Q: What does SevenNet-l3i5 (machine-learned potential) give for SnGeO4 in I41md?
A: The formation energy referenced to the P42/mnm phases of SnO₂ and GeO₂ is 42.90 meV per atom.